crystal & case & method & remark & isotropic hyperfine interaction with the indium-115 nucleus [MHz] & ¹¹⁵In hyperfine interaction along the principal axis of weakest coupling [MHz] & principal hyperfine parameter A_ii of ¹¹⁵In (second largest in magnitude) [MHz] & principal value of A(¹¹⁵In) with the largest magnitude [MHz] \\
\hline
amorphous InGaZnO4 & In atom (neighbours O at 2.11, 2.13, 2.19, 2.24 and 2.32 Å; nearest metal Zn at 3.11 Å; 4.28 Å from the defect) at an O vacancy (charge +1; the missing O was bonded to 1 In, 1 Ga and 1 Zn; nearest metals Ga at 1.7 Å, Zn at 2.1 Å, In at 2.4 Å, Zn at 3.0 Å and Ga at 3.5 Å) & LAK on r2SCAN geometries & not checked against measurements; a learned potential made the glass; the isotropic part lacks core polarization; this form is never the stable one in HSE06 & 54.2 & 53.1 & 53.5 & 56.1 \\